First-principles data

- Σ35 (513)[11-2] symmetric tilt grain boundary in CsCl-type NiAl: r2SCAN + Landauer transport (remark: this method missed its lab check on pure metals' clean boundaries) specific resistance 0.744 fΩ m², mean electron reflection probability 43.4 %, Landauer conductance per area 0.5834 ×10¹⁵ S/m²
- fcc Cu bicrystal boundary of Σ3 asymmetric tilt type, (11 11 -7)∥(-1 -1 17), tilt axis [1-10]: PBEsol + Landauer transport (remark: the same calculation in r2SCAN missed its lab check) specific resistance 0.120 fΩ m², mean electron reflection probability (incident from the (11 11 -7) grain) 12.3 %, mean electron reflection probability (incident from the (-1 -1 17) grain) 11.4 %, Landauer conductance per area 0.9889 ×10¹⁵ S/m²
- the bcc W(110) / MnP-type PtSi(010) junction, listed from the bottom up, matched at 14:3 surface cells, strained by up to 1.8%, each crystal's close-packed rows turned from the last one's by 6°: LAK + Landauer transport (remark: the same calculation in r2SCAN missed its lab check on sharp joins of pure metals; an idealized interface; a lower structure may exist) specific resistance 3.23 fΩ m², mean electron reflection probability (incident from the lower W) 72.4 %, mean electron reflection probability (incident from the upper PtSi) 53.8 %, Landauer conductance per area 0.1951 ×10¹⁵ S/m²
- fcc-Rh(111)/rs-ZrN(001)/fcc-Rh(111) with a 4-atomic-layer ZrN film, listed from the bottom up, matched at 5:3:5 surface cells, strained by up to 1.6%, each crystal's close-packed rows turned from the last one's by 14° then 14°, the two leads aligned: PBEsol + Landauer transport (remark: the same calculation in r2SCAN missed its lab check on sharp joins of pure metals; an idealized interface) specific resistance 14.9 fΩ m², mean electron reflection probability 97.0 %, Landauer conductance per area 0.06495 ×10¹⁵ S/m²
- fcc Ir(111) / D022 Al3Ti(112) junction, listed from the bottom up, matched at 13:3 surface cells, strained by up to 2.3%, each crystal's close-packed rows turned from the last one's by 21°: LAK + Landauer transport (remark: the same calculation in r2SCAN missed its lab check on sharp joins of pure metals; an idealized interface) specific resistance 1.55 fΩ m², mean electron reflection probability (incident from the lower Ir) 80.9 %, mean electron reflection probability (incident from the upper Al3Ti) 30.3 %, Landauer conductance per area 0.3577 ×10¹⁵ S/m²
- the hcp Ru(0001) / Al3-terminated C15 Al2Ca(111) junction, listed from the bottom up, matched at 4:1 surface cells, strained by up to 2.2%, close-packed rows parallel: PBEsol + Landauer transport (remark: the same calculation in r2SCAN missed its lab check on sharp joins of pure metals; an idealized interface) specific resistance 1.95 fΩ m², mean electron reflection probability (incident from the lower Ru) 80.2 %, mean electron reflection probability (incident from the upper Al2Ca) 47.9 %, Landauer conductance per area 0.3278 ×10¹⁵ S/m²
- B1 ZrN (001)–FCC Ir (111) contact, listed from the bottom up, matched at 3:5 surface cells, strained by up to 1.3%, each crystal's close-packed rows turned from the last one's by 14°: r2SCAN + Landauer transport (remark: this method missed its lab check on sharp joins of pure metals; an idealized interface) specific resistance 9.70 fΩ m², mean electron reflection probability (incident from the lower ZrN) 90.9 %, mean electron reflection probability (incident from the upper Ir) 95.0 %, Landauer conductance per area 0.09583 ×10¹⁵ S/m²
- fcc Rh(111)/S/fcc Rh(111) junction with 12.4 S atoms per nm², listed from the bottom up, close-packed rows parallel, the two leads twinned: r2SCAN + Landauer transport (remark: this method missed its lab check on sharp joins of pure metals; an idealized interface; it has moments that may be an artifact; a lower structure may exist) specific resistance 1.03 fΩ m², mean electron reflection probability 69.0 %, Landauer conductance per area 0.6728 ×10¹⁵ S/m²
- Σ41 (540)[001] symmetric tilt grain boundary in CsCl-type RuAl: PBEsol + Landauer transport (remark: the same calculation in r2SCAN missed its lab check on pure metals' clean boundaries; a lower structure may exist; may depend on the cell's size; its magnetic state is unsure) specific resistance 0.543 fΩ m², mean electron reflection probability 42.5 %, Landauer conductance per area 0.7838 ×10¹⁵ S/m²
- metal-to-metal interface of bcc W(110) with an interfacial F dose of 3.5 × 10¹⁴ at/cm², listed from the bottom up, close-packed rows parallel: PBEsol + Landauer transport (remark: the same calculation in r2SCAN missed its lab check on sharp joins of pure metals; an idealized interface) specific resistance 0.638 fΩ m², mean electron reflection probability 36.2 %, Landauer conductance per area 0.5677 ×10¹⁵ S/m²
- Σ3 (441)/(225)[1-10] asymmetric tilt grain boundary in rock-salt TiN: PBEsol + Landauer transport (remark: the same calculation in r2SCAN missed its lab check on pure metals' clean boundaries) specific resistance 1.06 fΩ m², mean electron reflection probability (incident from the (441) grain) 57.7 %, mean electron reflection probability (incident from the (225) grain) 57.1 %, Landauer conductance per area 0.5394 ×10¹⁵ S/m²
- (21-33) TB in hcp-Ru: LAK + Landauer transport (remark: the same calculation in r2SCAN missed its lab check) specific resistance 0.628 fΩ m², mean electron reflection probability 51.3 %, Landauer conductance per area 0.8157 ×10¹⁵ S/m²
- CsCl-type NiAl(110) / CsCl-type RhAl(110) junction, listed from the bottom up, strained by up to 2%, close-packed rows parallel: LAK + Landauer transport (remark: the same calculation in r2SCAN missed its lab check on sharp joins of pure metals; an idealized interface) specific resistance 2.39 fΩ m², mean electron reflection probability (incident from the lower NiAl) 75.4 %, mean electron reflection probability (incident from the upper RhAl) 41.8 %, Landauer conductance per area 0.2455 ×10¹⁵ S/m²
- CsCl-type RuAl(110) / about 10 Å of melt-quenched W2C / CsCl-type RuAl(110) junction, the lowest in energy of 3 small samples, listed from the bottom up, close-packed rows parallel: LAK + Landauer transport (remark: the same calculation in r2SCAN missed its lab check on sharp joins of pure metals; a learned potential made the glass) specific resistance 3.89 fΩ m², mean electron reflection probability 84.1 %, Landauer conductance per area 0.2159 ×10¹⁵ S/m²
- Cu/Ru/Cu trilayer of fcc Cu(111) and hcp Ru(0001), the Ru being 2 atomic planes thick, listed from the bottom up, matched at 13:12:13 surface cells, strained by up to 1.8%, each crystal's close-packed rows turned from the last one's by 16° then 16°, the two leads aligned: LAK + Landauer transport (remark: the same calculation in r2SCAN missed its lab check on sharp joins of pure metals; an idealized interface) specific resistance 0.463 fΩ m², mean electron reflection probability 34.0 %, Landauer conductance per area 0.7347 ×10¹⁵ S/m²
- fcc Rh(111)/MnP-type PtSi(010) interface, listed from the bottom up, matched at 16:3 surface cells, strained by up to 2.2%, each crystal's close-packed rows turned from the last one's by 8°: r2SCAN + Landauer transport (remark: this method missed its lab check on sharp joins of pure metals; an idealized interface; it has moments that may be an artifact) specific resistance 1.75 fΩ m², mean electron reflection probability (incident from the lower Rh) 85.7 %, mean electron reflection probability (incident from the upper PtSi) 24.8 %, Landauer conductance per area 0.3153 ×10¹⁵ S/m²
- Σ25 (430)[001] symmetric tilt grain boundary in rock-salt ZrN: r2SCAN + Landauer transport (remark: this method missed its lab check on pure metals' clean boundaries; may depend on the cell's size; may not be converged) specific resistance 0.688 fΩ m², mean electron reflection probability 43.7 %, Landauer conductance per area 0.6358 ×10¹⁵ S/m²
- the (10-13)[1-210] symmetric tilt grain boundary in hcp Hf: r2SCAN + Landauer transport (remark: this method missed its lab check) specific resistance 2.33 fΩ m², mean electron reflection probability 56.8 %, Landauer conductance per area 0.2438 ×10¹⁵ S/m²
- C11b-WSi2 (433) twin: LAK + Landauer transport (remark: the same calculation in r2SCAN missed its lab check on pure metals' clean boundaries; sensitive to the cell, as the crystal has few channels) specific resistance 15.7 fΩ m², mean electron reflection probability 67.8 %, Landauer conductance per area 0.04330 ×10¹⁵ S/m²
- asymmetric 12.7° tilt grain boundary about [110], (-6 6 7)/(-7 7 5) in bcc Mo: r2SCAN + Landauer transport (remark: this method missed its lab check) specific resistance 0.511 fΩ m², mean electron reflection probability (incident from the (-6 6 7) grain) 37.9 %, mean electron reflection probability (incident from the (-7 7 5) grain) 38.5 %, Landauer conductance per area 0.7475 ×10¹⁵ S/m²
- the asymmetric 19.1° tilt grain boundary about [111], (-1 5 -4)/(-1 2 -1) in fcc Ir: LAK + Landauer transport (remark: the same calculation in r2SCAN missed its lab check) specific resistance 0.633 fΩ m², mean electron reflection probability (incident from the (-1 5 -4) grain) 55.5 %, mean electron reflection probability (incident from the (-1 2 -1) grain) 55.4 %, Landauer conductance per area 0.8766 ×10¹⁵ S/m²
- CsCl-type NiAl(110) / about 10 Å of melt-quenched Ta3SiN2 / CsCl-type NiAl(110) junction, the lowest in energy of 3 small samples, listed from the bottom up, close-packed rows parallel: PBEsol + Landauer transport (remark: the same calculation in r2SCAN missed its lab check on sharp joins of pure metals; a learned potential made the glass) specific resistance 3.04 fΩ m², mean electron reflection probability 76.1 %, Landauer conductance per area 0.2506 ×10¹⁵ S/m²
- bcc Mo(110) / Si-terminated fluorite NiSi2(111) junction, listed from the bottom up, matched at 15:8 surface cells, strained by up to 1.7%, each crystal's close-packed rows turned from the last one's by 5°: LAK + Landauer transport (remark: the same calculation in r2SCAN missed its lab check on sharp joins of pure metals; an idealized interface) specific resistance 2.46 fΩ m², mean electron reflection probability (incident from the lower Mo) 77.5 %, mean electron reflection probability (incident from the upper NiSi2) 50.2 %, Landauer conductance per area 0.2598 ×10¹⁵ S/m²
- the (20-21)[1-210] symmetric tilt grain boundary in hcp Os: LAK + Landauer transport (remark: the same calculation in r2SCAN missed its lab check) specific resistance 0.863 fΩ m², mean electron reflection probability 50.3 %, Landauer conductance per area 0.5826 ×10¹⁵ S/m²